DFT results

Al3Se2S, two-dimensional crystal by PBEsol (remark: doubtful) → electron effective mass 0.49 m₀
magnesium cadmium zinc sulfide MgCdZnS3 [P3m1, #156] by r2SCAN → electron effective mass 0.21 m₀
alpha-quartz GeO2 [P3_221, #154] by PBEsol → electron effective mass 0.40 m₀
cadmium zinc sulfide CdZn5S6 [R3m, #160], +2% uniaxial deformation along [0001], cell otherwise fixed by PBEsol → electron effective mass 0.16 m₀
cesium strontium bromide CsSrBr3 [Cm, #8], keeping the CsSrI3 lattice by PBEsol (remark: doubtful: the cells may differ in a second way, such as a distortion that only some of them made, so their differences needn't come from the stated change) → electron effective mass 0.39 m₀
LiNbO3-type MgTiO3 [R3c, #161] by PBE+U (remark: doubtful) → electron effective mass 1.92 m₀
gallium scandium nitride Ga5ScN6 [R3, #146], keeping the Ga5AlN6 lattice by LDA → electron effective mass 0.24 m₀
ordered Sc0.5In0.5N [Pmn2_1, #31], +2.4% uniaxial deformation along [001], cell otherwise fixed by r2SCAN → electron effective mass 0.34 m₀
ordered Cs1.5Rb0.5LiInF6 [R3m, #160] by r2SCAN → electron effective mass 0.70 m₀
GeSi2 [Cm, #8], under uniaxial strain of +0.8% in the [010] direction by PBE (remark: doubtful) → electron effective mass 0.25 m₀
ordered AlAs0.5P0.5 [R3m, #160] by PBEsol → electron effective mass 0.31 m₀
rubidium calcium cadmium chloride Rb4Ca3CdCl12 [Im-3m, #229], under uniaxial strain of -0.75% in the [001] direction by LDA → electron effective mass 0.45 m₀
Na2SeO3 [P321, #150], +2.25% biaxial (0001) strain at constant perpendicular cell length by LDA → electron effective mass 1.14 m₀
Ga7AlP3As5 [Cm] by PBE+D3(BJ) → electron effective mass 0.06 m₀
AgCu3O2 [R-3m] by PBEsol (remark: doubtful) → electron effective mass 0.80 m₀
potassium lead tin iodide K2PbSnI6 [P4/mmm, #123] by PBE → electron effective mass 0.14 m₀
Cd3SeTe2 [I-4m2], -3.6% uniaxial strain along [100] by PBEsol → electron effective mass 0.05 m₀
TaSbO5 [I4mm, #107], under 5 GPa pressure by optB86b-vdW → electron effective mass 1.10 m₀
MoSTe [R3m, #160] by PBE+D3(BJ) → electron effective mass 0.57 m₀
lithium yttrium niobium nitride Li4YNbN4 [P2/m, #10] by r2SCAN (remark: doubtful) → electron effective mass 0.59 m₀
Zn4SSeTe2 [Pm] by PBE → electron effective mass 0.09 m₀
cadmium indium aluminum oxide CdInAlO4 [R3m, #160] by PBE → electron effective mass 0.21 m₀
ScTaO4 [Cmmm] by r2SCAN (remark: doubtful) → electron effective mass 0.86 m₀
InHgAsS3 [Cc, #9], (001) plane strained biaxially by -0.75% by PBE → electron effective mass 0.62 m₀
sodium magnesium fluoride Na2MgF4 [I4/mmm, #139] by PBE → electron effective mass 0.57 m₀
barium tin hafnium oxide BaSnHf2O6 [P4/mmm, #123] by PBEsol (remark: doubtful) → electron effective mass 0.82 m₀
In3Ga2AlP6 [Cm], +2% uniaxial strain along [100] by PBEsol → electron effective mass 0.09 m₀
yttrium chloride YCl3 [R-3, #148], under 1 GPa pressure by rSCAN → electron effective mass 1.54 m₀
lead tin titanium oxide Pb2SnTiO6 [Fm-3m, #225], (001) plane strained biaxially by -0.75% by PBEsol → electron effective mass 0.27 m₀
ordered RuGe0.25Si0.75 [R3, #146] by r2SCAN (remark: doubtful: the gap is so narrow that the bands may be inverted) → electron effective mass 1.16 m₀
GaY2N3 [P3m1] by PBEsol → electron effective mass 0.28 m₀
Mg2Cd4S3Se3 [P3m1], at 6 GPa by PBEsol → electron effective mass 0.15 m₀